DFT results

At the r²SCAN+rVV10 level, C14H24Cl12MnN8Nb6 (space group Fm-3m, cubic) shows an average Mn vibrational frequency ωav of 166 1/cm, an average Nb vibrational frequency ωav of 223 1/cm, an average C vibrational frequency ωav of 716 1/cm, an average N vibrational frequency ωav of 596 1/cm, an average H vibrational frequency ωav of 1675 1/cm and an average Cl vibrational frequency ωav of 210 1/cm. According to HSE06 with spin–orbit coupling, SnHgCu2S4 (space group Pmn2_1, orthorhombic) has a σaa/τ at zero doping and T = 600 K of 0.0028 ×10¹⁸ per Ω m s, a σaa/τ at zero doping and T = 900 K of 0.058 ×10¹⁸ per Ω m s, an intrinsic b-axis conductivity per unit relaxation time (σb/τ) at T = 600 K of 0.0033 ×10¹⁸ per Ω m s, an intrinsic b-axis conductivity per unit relaxation time (σb/τ) at T = 900 K of 0.067 ×10¹⁸ per Ω m s, a relaxation-time-normalized electrical conductivity of the undoped crystal parallel to the c axis at 600 K of 0.0034 ×10¹⁸ per Ω m s and a relaxation-time-normalized electrical conductivity of the undoped crystal parallel to the c axis at 900 K of 0.071 ×10¹⁸ per Ω m s. At the r²SCAN with spin–orbit coupling level, LaAuSn (space group P63mc) (remark: The undoped crystal's own electrons and holes change the coefficient by 10 μV/K or more up to 10²⁰ per cm³ at 300 K, up to 10²⁰ at 600 K and up to 10²⁰ at 900 K, and the second set's often at heavier doping and lower temperature too. Those values, of which some even have their sign reversed, hang on the overlap, and on giving electrons and holes the same relaxation time. r2SCAN can close a real gap) shows a S (undoped, 300 K) of -23 μV K⁻¹, a S (undoped, 600 K) of -15 μV K⁻¹ and a S (undoped, 900 K) of 5 μV K⁻¹. According to r²SCAN, PtNa3H4 (space group Cmcm, orthorhombic) (remark: without LO-TO splitting) has a maximum zone-center phonon frequency (no LO-TO splitting) of 2040 1/cm.